Calculated properties

At the PBEsol level, tetragonal YScRhPt (P4mm) shows a volume of 18 Å³/atom.
At the SevenNet-0 (machine-learned potential) level, monoclinic LaCoC (P2_1/c) shows a volume of 16 Å³/atom.
According to r2SCAN, TiZnGa (P63/mmc) has a volume of 15 Å³/atom.
According to PBEsol, orthorhombic Ni4Cu2Ag2InSn3 (Imm2) has a volume of 17 Å³/atom.
At the PBEsol level, orthorhombic Fe3Pd5 (Cmmm) shows a volume of 14 Å³/atom.
At the PBEsol level, monoclinic Bi5As3Se12 (Pm) (remark: doubtful: it relaxed to a cell whose proportions differ from the given one's by over 8%) shows a volume of 26 Å³/atom.
At the HSE06+D3 level, triclinic HfSe2I2 (P-1) shows a volume of 33 Å³/atom.
According to r2SCAN, monoclinic Al2B4SbAs5 (Cm) has a volume of 17 Å³/atom.
At the HSE06 level, monoclinic Sr3AlGaAs4 (C2) shows a volume of 27 Å³/atom.
According to PBEsol, NbVB2 (Pm) has a volume of 10 Å³/atom.
At the vdW-DF3-opt1 level, Zr2TaSe5Te (Cm) shows a volume of 24 Å³/atom.
According to SevenNet-0 (machine-learned potential), monoclinic Rb2CaZn2Se4 (C2/m) has a volume of 29 Å³/atom.
At the PBEsol level, monoclinic In6PAs5 (Cm) shows a volume of 28 Å³/atom.
At the PBEsol level, Nb4VGa3 (I4/mcm) shows a volume of 16 Å³/atom.
According to r2SCAN, tetragonal LaNiGe3 (I4mm) has a volume of 19 Å³/atom.
According to PBEsol, orthorhombic CsBeBr3 (Cmc2_1) has a volume of 33 Å³/atom.
According to PET-OMat-S (machine-learned potential), monoclinic CoPtB2 (C2/m) has a volume of 9 Å³/atom.
At the PBEsol level, rhombohedral Zn3V2O8 (trizinc divanadate) (R-3m) shows a volume of 11 Å³/atom.
According to SevenNet-l3i5 (machine-learned potential), orthorhombic La2PtAs (Cmcm) has a volume of 28 Å³/atom.
At the PBEsol level, orthorhombic NaLi3Po4Se4S4 (C222) shows a volume of 23 Å³/atom.
At the r²SCAN+D3(BJ) level, monoclinic Sn2S3Se (Cm) shows a volume of 24 Å³/atom.
At the PET-MAD-S 1.6 (machine-learned potential) level, monoclinic Ba2SrCaSe2S2 (P2/m) shows a volume of 31 Å³/atom.
According to PBEsol, tetragonal MnPt7Si2 (I4/mmm) (remark: not the ground state) has a volume of 15 Å³/atom.
According to Stillinger-Weber (force field), monoclinic Zn5SeTe4 (Cm) has a volume of 27 Å³/atom.
At the r²SCAN+D3(BJ)-ATM level, hexagonal Mg3Y3RhPd2 (P-62m) shows a volume of 21 Å³/atom.
At the MACE-MPA-0 (machine-learned potential) level, tetragonal Ca2LaNi (P4mm) shows a volume of 32 Å³/atom.
According to SevenNet-l3i5 (machine-learned potential), orthorhombic Y3Sc2InN6 (Pmm2) has a volume of 13 Å³/atom.
At the r2SCAN level, MgN6 (Fddd) (remark: doubtful: the result may have an error that comes from the set-up or the analysis) shows a volume of 16 Å³/atom.
According to PBEsol, trigonal BaGeOsO6 (P312) has a volume of 14 Å³/atom.
According to PET-OMat-S (machine-learned potential), HfTa4Si3 (I4/mcm) has a volume of 16 Å³/atom.
At the HSE06+D3 level, triclinic VSeSN3Cl2 (P-1) shows a volume of 20 Å³/atom.
At the MACE-MPA-0 (machine-learned potential) level, tetragonal U2Ir2Ga (P4/mbm) shows a volume of 20 Å³/atom.